DFT results

Calculations on a TlCsClBr(110) slab (P4mm) (10.3 Å thick layer) with DFT (PBE) yield a surface energy of 0.07 J/m².
Calculations on a NiCoSi2(010) slab (Pmc21) (17.2 Å thick layer) with rev-vdW-DF2 (remark: doubtful: it includes the strain energy of another functional's geometry) yield a surface energy of 3.26 J/m².
With r2SCAN meta-GGA, we obtain for the (101) surface of W2B (I4/mcm) (9.0 Å film) a surface energy of 3.51 J/m².
With DFT (PBEsol), we obtain for a NiPdSi2(010) slab (Pmmn) (8.2 Å thick layer) a surface energy of 1.55 J/m².
Calculations on the (010) surface of SnGeSb2Te5 (Cm) (6.1 Å film) with r2SCAN meta-GGA (remark: doubtful: it includes the strain energy of another functional's geometry) yield a surface energy of 0.12 J/m².
Calculations on the (010) surface of Mg3Se2S (Cmc21) (7.2 Å film) with DFT (PBEsol) yield a surface energy of 0.49 J/m².
Calculations on a WP(110) slab (I41md) (6.8 Å thick layer) with DFT (PBEsol) yield a surface energy of 2.13 J/m².
With MACE-MPA-0 (machine-learned potential), we obtain for the (010) surface of Li4GeSiS6 (Cm) (5.9 Å film) a surface energy of 0.29 J/m².
Calculations on a L11 CuNi(10-10) slab (5.0 Å thick layer) with MEAM (force field) yield a surface energy of 1.59 J/m².
Calculations on a FeB-type HfSi(100) slab (13.6 Å thick layer) with DFT (PBE) (remark: doubtful: it includes the strain energy of another functional's geometry) yield a surface energy of 2.53 J/m².
With DFT (PBE), we obtain for a Ni2WTi(110) slab (P4/mmm) (5.6 Å thick layer) (remark: doubtful: it includes the strain energy of another functional's geometry) a surface energy of 2.58 J/m².
Calculations on the (010) surface of Ti2HfCN2 (Imm2) (4.3 Å film) with DFT (PBE) (remark: doubtful: it includes the strain energy of another functional's geometry) yield a surface energy of 1.57 J/m².
Calculations on the (001) surface of SrHfO3 (Pnma) (11.5 Å film) with DFT-LDA (remark: doubtful: it includes the strain energy of another functional's geometry) yield a surface energy of 1.55 J/m².
Calculations on the (100) surface of GaAl4As5 (I-4) (13.5 Å film) with MACE-MPA-0+D3(BJ) (machine-learned potential) yield a surface energy of 1.35 J/m².
Calculations on a NbTi2Zr2N5(100) slab (C2/m) (17.9 Å thick layer) with MACE-MPA-0 (machine-learned potential) yield a surface energy of 2.40 J/m².
With PW91, we obtain for a Mo2W3(010) slab (Fmmm) (6.7 Å thick layer) (remark: doubtful: it includes the strain energy of another functional's geometry) a surface energy of 3.13 J/m².
With DFT (PBE), we obtain for a CuAgAs2Te2(100) slab (Pmn21) (8.7 Å thick layer) a surface energy of 0.24 J/m².
With DFT (PBE), we obtain for a scheelite-type MoSrO4(001) slab (I41/a) (9.1 Å thick layer) a surface energy of 0.38 J/m².
Calculations on a NbP(110) slab (I41md) (7.0 Å thick layer) with PW91 (remark: doubtful: it includes the strain energy of another functional's geometry) yield a surface energy of 2.16 J/m².
With DFT (PBE), we obtain for a Cd3SSeTe(11-20) slab (P3m1) (4.4 Å thick layer) a surface energy of 0.18 J/m².
With rev-vdW-DF2, we obtain for the (110) surface of PtGa4 (Ccce) (10.1 Å film) (remark: doubtful: it includes the strain energy of another functional's geometry) a surface energy of 0.87 J/m².
With DFT (PBE), we obtain for a chalcopyrite InCuS2(110) slab (I-42d) (9.7 Å thick layer) (remark: doubtful: it includes the strain energy of another functional's geometry) a surface energy of 0.40 J/m².
With SCAN, we obtain for a Zn2MgTe3(11-20) slab (P3m1) (8.7 Å thick layer) (remark: doubtful: it includes the strain energy of another functional's geometry) a surface energy of 0.32 J/m².
Calculations on a Ru2ThB2(001) slab (Fddd) (10.0 Å thick layer) with PET-MAD-S 1.6 (machine-learned potential) yield a surface energy of 2.24 J/m².
Calculations on a CuNi2Ir(110) slab (Pmmm) (4.2 Å thick layer) with DFT (PBE) (remark: doubtful: it includes the strain energy of another functional's geometry) yield a surface energy of 1.84 J/m².
With DFT (PBEsol), we obtain for the (10-10) surface of beta-Sn3N4 (P63/m) (7.6 Å film) a surface energy of 1.32 J/m².
Calculations on a B2NP(11-20) slab (R3m) (4.3 Å thick layer) with DFT (PBE) (remark: doubtful: it includes the strain energy of another functional's geometry) yield a surface energy of 0.95 J/m².
Calculations on a LiMgP(10-10) slab (P-62m) (17.0 Å thick layer) with RPBE (remark: doubtful: it includes the strain energy of another functional's geometry) yield a surface energy of 0.80 J/m².
With SevenNet-0 (machine-learned potential), we obtain for a Ta2HfSi6(001) slab (C222) (13.3 Å thick layer) a surface energy of 1.56 J/m².
With r2SCAN meta-GGA, we obtain for the (311) surface of Ni (Fm-3m) (9.4 Å film) (remark: doubtful: it includes the strain energy of another functional's geometry) a surface energy of 2.58 J/m². In the lab, Ni (Fm-3m) shows a mean surface energy of 1.81 J/m² (solid at melting point).
With DFT (PBEsol), we obtain for a tetragonal rutile VO2(001) slab (4.3 Å thick layer) (remark: doubtful: it includes the strain energy of another functional's geometry) a surface energy of 1.61 J/m².
Calculations on a NaCl-type SrS(001) slab (8.9 Å thick layer) with DFT (PBEsol) (remark: doubtful: it includes the strain energy of another functional's geometry) yield a surface energy of 0.43 J/m².